Simulation summary

- individual molybdenum atom adsorbed on the (111) surface of silver under an equibiaxial compressive strain of 3%: r2SCAN+rVV10 (remark: not checked against measurements) adatom migration barrier for hopping in the most favourable direction 0.023 eV
- one W adatom on 0.25 ML I/Cu(111): DFT (PBEsol) (remark: not checked against measurements; a lower site was missed; the adatom is only metastable, as it can enter the surface; the adatom is metastable, as it's lower once it enters or rearranges the surface; it may sink or react before it hops; functionals disagree on its spin; the added element's arrangement is assumed) adatom migration barrier for hopping in the most favourable direction 0.281 eV
- a single Co adatom on Ti(0001) under 1.5% of biaxial compression: RPBE (remark: not checked against measurements; functionals disagree on its spin) adatom migration barrier for hopping in the most favourable direction 0.222 eV